When N2H4 adsorbed on Ru(0001), with a quarter layer of O in hcp hollows (2×2) (coverage 0.99 per nm², intact) is calculated with r2SCAN+rVV10, the surface distortion energy is 0.06 eV, the adsorbate deformation energy is 0.14 eV, the interaction energy of the deformed adsorbate and surface is -2.04 eV, the non-local van der Waals contribution to the adsorption energy is -0.30 eV, the ΔZPE_ads is 0.09 eV and the maximum harmonic frequency of the adsorbate is 3486 cm⁻¹. When AlEt3 adsorbed on Mo(110), with half a layer of O in threefold hollows (2×1) (non-dissociative adsorption, θ = 0.89 nm⁻²) is calculated with r2SCAN+rVV10 (remark: at best metastable, as a reacted form is lower in r2SCAN+rVV10), the surface distortion energy is 0.49 eV, the adsorbate deformation energy is 1.04 eV, the interaction energy of the deformed adsorbate and surface is -3.35 eV and the non-local van der Waals contribution to the adsorption energy is -0.79 eV.